Simulation summary

1. Al7Ni5Ca (No. 44), neutral calcium antisite on the aluminum site (next to 5 Al, 2 Ca and 5 Ni), 26-atom cell, from the pure elements: PBEsol energy of formation 2.50 eV